When ScGeTe3 in P-31m, #162 is calculated with PET-OMat-S+D3(BJ) (machine-learned potential), the shear modulus (Hill average) is 18.33 GPa, the Young's modulus (Hill average) is 45.09 GPa, the elastic constant C11 is 78.47 GPa, the elastic constant C12 is 16.34 GPa, the elastic constant C13 is 11.47 GPa and the elastic constant C33 is 34.68 GPa.

We ran GGA-PBEsol on Al5N2AsSb2 in R3m, #160 and found that its volume is 18.5 Å³/atom.

We ran r2SCAN+D3(BJ)-ATM on RbIF6 in R-3m and found that its volume is 17.3 Å³/atom.

When AlAgCu4 in F-43m, #216 is calculated with HSE06 hybrid DFT, the volume is 13.7 Å³/atom.

We ran GGA-PBEsol on Sc3RuGaAl2Ge2 in Amm2, #38 (remark: doubtful) and found that its electron-phonon coupling constant λ is 0.197 and its electrons' mean free path at 300 K is 8.363 nm.

We ran PET-OMat-S (machine-learned potential) on ZnAlPS in R3m, #160 and found that its volume is 20.5 Å³/atom.

When Ba2MgCdPt4In2 in C222, #21 is calculated with DFT-LDA, the volume is 22.5 Å³/atom.

We ran MACE-MPA-0 (machine-learned potential) on ilmenite-type MgSnO3 and found that its volume is 11.7 Å³/atom.

When Cu2ZrCl6 in R3, #146 is calculated with rVV10 (remark: doubtful), the mean electron mass is 2.87 m_e.

When Cd4Zn2SSe5 in P3m1, #156 is calculated with r2SCAN meta-GGA, the lowest optical phonon at the zone centre (negative if imaginary) is 22.50 cm⁻¹, the mean lattice thermal conductivity at 300 K is 4.434 W/(m K), the lattice thermal conductivity across the c axis at 300 K is 4.972 W/(m K) and the mean lattice thermal conductivity at 300 K with a single isotope of each element is 4.534 W/(m K).

We ran GGA-PBEsol on Ti2FeSn3 in Cmmm, #65 (remark: not the ground state; without LO-TO splitting) and found that its top optical phonon is 296 cm-1.

When InAlGa2N3As in Pm, #6 is calculated with r2SCAN meta-GGA, the density is 5.641 g/cm³, the mean distance to the nearest neighbour is 2.015 Å, the lattice constant a is 5.994 Å, the lattice constant b is 3.419 Å, the lattice constant c is 6.037 Å and the β of the conventional cell is 108.7 °.

When Ga6Sb3Se2S in C2/m is calculated with PET-OMAD-S (machine-learned potential), the bulk modulus is 63 GPa.

When MnCo5Pd2 in I4/mmm is calculated with HSE06 hybrid DFT, the lowest optical phonon at the zone centre (negative if imaginary) is 109.5 cm⁻¹.

When Mg6Hf2ZrIn3 in C2/m is calculated with HSE06 hybrid DFT, the density of states within about 0.4 eV of the Fermi level is 0.358 states/eV per atom and the energy of mixing from Mg2HfIn and Mg2ZrIn in the P4/mmm structure is -0.282 meV/atom.

We ran GGA-PBEsol on Ba2CaLaSb2 in P-4m2, #115 (using the Ba2CaScSb2 cell parameters) (remark: doubtful: the average over energy may be far from the value at the Fermi level itself, and can even change the other way) and found that its density of states within about 0.2 eV of the Fermi level is 1.569 states/eV per atom.

We ran B3LYP on PbCd3Se3Te in Pmm2, #25 (+3% biaxial strain in (010), no Poisson relaxation) and found that its calculated smallest direct gap is 2.596 eV.

We ran GGA-PBEsol on Zr4Ti4Si3Ge in I4mm, #107 and found that its calculated band gap is 0.00 eV.

When AgZnGe in F-43m, #216 is calculated with rev-vdW-DF2, the volume is 19.8 Å³/atom.

We ran r2SCAN+rVV10 on Nb3Ni in Pm-3n, #223 and found that its volume is 16.2 Å³/atom.

We ran GGA-PBEsol on MgTi5Al2 in Cmmm, #65 and found that its density of states within about 0.4 eV of the Fermi level is 1.072 states/eV per atom, its shear modulus (Hill average) is 51.85 GPa, its Young's modulus (Hill average) is 133.6 GPa, its highest zone-centre vibration of the computed cell is 332.2 cm⁻¹, its energy of mixing from Ti3Al and Mg3Al in the I4/mmm structure is 49.21 meV/atom and its Poisson's ratio (Hill average) is 0.288.

When Ti3Mg2 in R-3m, #166 (-2.4% biaxial strain in (0001), no Poisson relaxation) is calculated with EAM (force field), the energy relative to the unstrained cell is 19.40 meV/atom and the mean in-plane stress, positive in tension is -7.140 GPa.

We ran GGA-PBEsol on Ga3AlAs3Sb in R3m, #160 (shear strain of +3.6% between the [0001] and [1-100] directions) and found that its lowest optical phonon at the zone centre (negative if imaginary) is 39.66 cm⁻¹.

When ordered Ba0.5Sr0.5 in P-3m1, #164 is calculated with HSE03+SOC, the density of states within about 0.2 eV of the Fermi level is 1.379 states/eV per atom and the mean Fermi velocity is 2.065 10⁵ m/s.

We ran r2SCAN meta-GGA on Ta2Cu in I4/mcm, #140 and found that its resistivity from phonons at 300 K (in the basal plane) is 42.90 μΩ cm, its resistivity from phonons at 300 K (along c) is 35.24 μΩ cm, its electron-phonon coupling constant λ is 0.453 and its electrons' mean free path at 300 K is 3.917 nm.

We ran GGA-PBEsol on ordered MgSe0.5S0.5 in P3m1, #156 (superlattice with 1/1 periodicity) and found that its mean lattice thermal conductivity at 300 K is 13.72 W/(m K), its lattice thermal conductivity across the c axis at 300 K is 14.98 W/(m K), its lattice thermal conductivity along the c axis at 300 K is 11.19 W/(m K) and its mean lattice thermal conductivity at 300 K with a single isotope of each element is 14.46 W/(m K).

We ran r2SCAN meta-GGA on Pd3Cu5 in Cmmm, #65 (ε_[001] = +2.4%, uniaxial) and found that its longest distance from Pd to its first shell of neighbours is 2.806 Å and its mean transverse strain is -1.040 %.

We ran HSE06 hybrid DFT on InAl2GaP3As in Amm2, #38 and found that its calculated band gap is 2.03 eV.

We ran PET-OMat-S (machine-learned potential) on Ti2WNi in Fm-3m and found that its lowest optical phonon at the zone centre (negative if imaginary) is 183.5 cm⁻¹.

We ran SevenNet-l3i5 (machine-learned potential) on ordered Sn0.3Si0.7 in I-4m2, #119 (ε_[110] = -3%, uniaxial) (remark: without LO-TO splitting) and found that its top optical phonon is 437 cm-1.

We ran GFN1-xTB (tight binding) on TaSi5C6 in P3m1, #156 and found that its volume is 11.7 Å³/atom.

We ran SevenNet-0 (machine-learned potential) on SrPdPt2O6 in Cmmm, #65 (+4.5% biaxial strain in (100), no Poisson relaxation) (remark: without LO-TO splitting) and found that its top optical phonon is 597 cm-1.